RuCoNiGe6 in P3m1, #156 (+5.4% shear strain between [1-100] and [0001]) was studied in PBE, where its density of states N(E) averaged over approximately EF ± 0.2 eV equals 0.446 states/eV per atom.
Au2AgSn in P-6m2, #187 (+1.6% biaxial strain in the (0001) plane) was studied in r2SCAN+rVV10, where its density of states N(E) averaged over approximately EF ± 0.2 eV equals 0.486 states/eV per atom and its mean carrier speed at the Fermi energy equals 7.890 10⁵ m/s.
Within PBE, Fe2PtPd in I4/mmm, #139 is found to have a density of states N(E) averaged over approximately EF ± 0.2 eV of 0.689 states/eV per atom, a mean carrier speed at the Fermi energy of 4.197 10⁵ m/s, a spin polarization near EF of -51.87 % and a largest on-site spin moment of 3.156 μ_B.
Within PW91, CoPdGe in P3m1, #156 is found to have a density of states N(E) averaged over approximately EF ± 0.2 eV of 0.879 states/eV per atom, a mean carrier speed at the Fermi energy of 2.813 10⁵ m/s, a spin polarization near EF of -30.88 % and a largest on-site spin moment of 1.044 μ_B.
Within PBEsol, Ru2PtNi in P4/mmm, #123 (+2.4% uniaxial strain along [100]) is found to have a density of states N(E) averaged over approximately EF ± 0.2 eV of 1.634 states/eV per atom, a mean carrier speed at the Fermi energy of 3.091 10⁵ m/s, an energy relative to the unstrained structure of 6.730 meV/atom and a uniaxial tensile stress (negative in compression) of 7.242 GPa.
Within PBE+D3(BJ), monoclinic TaTe2 in C2/m, #12 (+1% uniaxial strain along [100]) is found to have a density of states N(E) averaged over approximately EF ± 0.2 eV of 0.353 states/eV per atom, an energy relative to the unstrained structure of 0.420 meV/atom and a uniaxial tensile stress (negative in compression) of 0.553 GPa.
ordered GaAs0.25Sb0.75 in R3m, #160 was studied in LAK (remark: doubtful), where its density of states N(E) averaged over approximately EF ± 0.2 eV equals 0.012 states/eV per atom.
Within rSCAN, HfTi2Ni2Si3 in Pm, #6 (+3% biaxial strain in the (001) plane) is found to have a density of states N(E) averaged over approximately EF ± 0.2 eV of 0.968 states/eV per atom, an energy relative to the unstrained structure of 8.064 meV/atom and a mean in-plane stress (negative in compression) of 3.082 GPa.
gamma-TiCu in P4/nmm, #129 (-3% uniaxial strain along [001]) was studied in LDA (VWN), where its density of states N(E) averaged over approximately EF ± 0.2 eV equals 0.606 states/eV per atom and its mean carrier speed at the Fermi energy equals 3.624 10⁵ m/s.
Within r2SCAN, LiInAuSn in F-43m, #216 is found to have a density of states N(E) averaged over approximately EF ± 0.2 eV of 0.426 states/eV per atom and a mean carrier speed at the Fermi energy of 9.245 10⁵ m/s.
Within RPBE, TiTaC in P3m1 (on the lattice of TiMoC) is found to have a density of states N(E) averaged over approximately EF ± 0.2 eV of 0.843 states/eV per atom and a mean carrier speed at the Fermi energy of 2.980 10⁵ m/s.
Within PBE, Ta2NbRu3 in P4/mmm, #123 is found to have a density of states N(E) averaged over approximately EF ± 0.2 eV of 0.760 states/eV per atom.
Zr2Nb3C2N3 in R3m, #160 (at 12 GPa) was studied in AM05, where its density of states N(E) averaged over approximately EF ± 0.2 eV equals 0.317 states/eV per atom.
Within LDA, Ba2TaRuO6 in P4/mmm, #123 is found to have a density of states N(E) averaged over approximately EF ± 0.2 eV of 0.435 states/eV per atom, a spin polarization near EF of -5.16 % and a largest on-site spin moment of 0.219 μ_B.
Within optB88-vdW, Ge2BC2 in I4/mmm, #139 is found to have a density of states N(E) averaged over approximately EF ± 0.2 eV of 0.149 states/eV per atom.
Fe2Pt in R32, #155 was studied in PBEsol, where its density of states N(E) averaged over approximately EF ± 0.2 eV equals 1.050 states/eV per atom, its spin polarization near EF equals -54.16 % and its largest on-site spin moment equals 2.688 μ_B.
rock-salt ZrN in Fm-3m was studied in revTPSS, where its density of states N(E) averaged over approximately EF ± 0.2 eV equals 0.334 states/eV per atom and its mean carrier speed at the Fermi energy equals 10.18 10⁵ m/s.
Within PBEsol, CaZrBi2 in R-3m, #166 is found to have a density of states N(E) averaged over approximately EF ± 0.2 eV of 0.284 states/eV per atom and a mean carrier speed at the Fermi energy of 5.475 10⁵ m/s.
Experimentally, Mn0.50Zn0.50 (alloy, β1, CsCl type, Pm-3m) has an ordered moment of 3.4 μB (for Mn, canted, total Mn moment, neutron diffraction). Within PBEsol, MnZn in Pm-3m, #221 is found to have a density of states N(E) averaged over approximately EF ± 0.2 eV of 0.507 states/eV per atom, a spin polarization near EF of -56.59 %, a C12 of 135.2 GPa, a C44 of 124.8 GPa and a largest on-site spin moment of 2.702 μ_B.
Within WC, CoB in P63/mmc, #194 is found to have a density of states N(E) averaged over approximately EF ± 0.2 eV of 0.195 states/eV per atom and a mean carrier speed at the Fermi energy of 5.341 10⁵ m/s.
Within PBEsol, CaTiMn4Si4 in C2/m, #12 is found to have a density of states N(E) averaged over approximately EF ± 0.2 eV of 0.566 states/eV per atom, a spin polarization near EF of 23.76 % and a largest on-site spin moment of 1.879 μ_B.
Within r2SCAN, ordered Ba0.5Sr0.5Pd2Sb2 in C2/m, #12 is found to have a density of states N(E) averaged over approximately EF ± 0.2 eV of 0.443 states/eV per atom.
Li2CdPb in Fm-3m, #225 was studied in LDA, where its density of states N(E) averaged over approximately EF ± 0.2 eV equals 0.311 states/eV per atom and its mean carrier speed at the Fermi energy equals 10.79 10⁵ m/s.
Os4Li3Si3 in C2/m, #12 was studied in revTPSS (remark: doubtful: the average over energy may be far from the value at the Fermi level itself, and can even change the other way), where its density of states N(E) averaged over approximately EF ± 0.2 eV equals 0.544 states/eV per atom.
ordered IrSi0.25Ge0.75 in Pm, #6 was studied in PBEsol, where its density of states N(E) averaged over approximately EF ± 0.2 eV equals 0.529 states/eV per atom.
Within PBE, rhombohedral Cr2Se3 in R-3 (+2.4% biaxial strain in the (0001) plane) (remark: doubtful) is found to have a density of states N(E) averaged over approximately EF ± 0.2 eV of 0.152 states/eV per atom and a spin polarization near EF of 95.49 %.
Within rev-vdW-DF2, NbMoRu6 in P4/mmm, #123 (+3% biaxial strain in the (001) plane) is found to have a density of states N(E) averaged over approximately EF ± 0.2 eV of 1.075 states/eV per atom, an energy relative to the unstrained structure of 29.50 meV/atom and a mean in-plane stress (negative in compression) of 10.52 GPa.
When Al (Fm-3m) is measured, the shear modulus is 26 GPa (bulk). When Al (fcc, Fm-3m) is measured, the Young's modulus is 70 GPa. Within PBEsol, hcp Al in P63/mmc (started as hcp) is found to have a density of states N(E) averaged over approximately EF ± 0.2 eV of 0.425 states/eV per atom, a mean carrier speed at the Fermi energy of 14.65 10⁵ m/s, a Hill-averaged shear modulus GH of 22.65 GPa, a VRH-averaged elastic modulus E of 62.05 GPa and a ΔE vs. FCC of 32.68 meV/atom.
Sb in Pm-3m (at 0.5 GPa) was studied in PW91, where its density of states N(E) averaged over approximately EF ± 0.2 eV equals 0.499 states/eV per atom and its mean carrier speed at the Fermi energy equals 15.63 10⁵ m/s.
Experimentally, Fe (Im-3m) has an ordered moment of 2.2 μB (for Fe, polarized neutron diffraction). Fe in Im-3m, #229 (started as bcc) was studied in RPBE, where its density of states N(E) averaged over approximately EF ± 0.2 eV equals 1.035 states/eV per atom, its mean carrier speed at the Fermi energy equals 3.586 10⁵ m/s, its spin polarization near EF equals 26.86 % and its largest on-site spin moment equals 2.373 μ_B.
Mg6LuHf in P-6m2, #187 was studied in PBEsol, where its density of states N(E) averaged over approximately EF ± 0.2 eV equals 0.627 states/eV per atom.
tetragonal BaFe2As2 (+2.4% biaxial strain in the (001) plane) was studied in LDA, where its density of states N(E) averaged over approximately EF ± 0.2 eV equals 0.550 states/eV per atom.